## ScHfNO2 (I212121)
PBE0 results
calculated smallest direct gap: 4.756 eV

## Pd3Pt2Fe3 (No. 166)
PBEsol results
remark: not the ground state
net magnetic moment: 1.3 μB per atom